DFT results

formula, symmetry, case, method, remark, result
theta-Al2O3, C2/m, "N on O's site, charge +2, spin 1/2, on the O site with 3 Al at a mean 1.83 Å, about C1 symmetry", HSE06, -, summed spin population Σρ(Al) 0.01 electrons; summed spin population Σρ(N) 0.71 electrons; summed spin population Σρ(O) 0.28 electrons
wurtzite aluminum nitride, P6₃mc, "C substitutional on N complexed with a H interstitial, charge +1, spin 1/2, about Cs symmetry", r2SCAN on HSE06 geometries, -, summed spin population Σρ(Al) 0.07 electrons; summed spin population Σρ(C) 0.53 electrons; summed spin population Σρ(H) 0.05 electrons; summed spin population Σρ(N) 0.34 electrons
o-hafnium oxide, Pca2₁, "Al substitutional on Hf, charge +1, spin 1, about C1 symmetry", HSE06, "a lower, rearranged state exists; the electron may be partly the host's own", summed spin population Σρ(Al) -0.02 electrons; summed spin population Σρ(Hf) -0.04 electrons; summed spin population Σρ(O) 2.06 electrons
α-quartz silica, -, "Al substitutional on Si complexed with a Cu interstitial, charge +1, spin 1/2, about C1 symmetry", r2SCAN on HSE06 geometries, -, summed spin population Σρ(Al) 0.00 electrons; summed spin population Σρ(Cu) 0.68 electrons; summed spin population Σρ(O) 0.31 electrons; summed spin population Σρ(Si) 0.00 electrons
c-silicon, -, "Al interstitial, charge +2, spin 1/2, about Td symmetry", HSE06, -, summed spin population Σρ(Al) 0.22 electrons; summed spin population Σρ(Si) 0.77 electrons